## CsNpSeS (space group P-3m1), 237Np Mössbauer spectrum
r²SCAN+rVV10 results
average Mössbauer isomer shift (IS) referenced to NpAl2: 23 mm/s

## yttrium selenide (YSe2) (space group P4/nmm)
DFT-r2SCAN results
Y 4d PDOS per atom integrated over occupied states: 1.8
Se 4p PDOS per atom integrated over occupied states: 4.5
occupied Se 4p band center relative to the Fermi level: -3.47 eV

## nickel aluminum arsenide (Ni6AlAs) (space group P4/mmm)
DFT-r2SCAN results
width of the energy range where the principal components of Re ε differ in sign: 0.00 eV
interband ε2 averaged over 800–2500 nm: 55

## Zr3GeP (space group Cmcm)
DFT-r2SCAN results
E_form: -1.06 eV/atom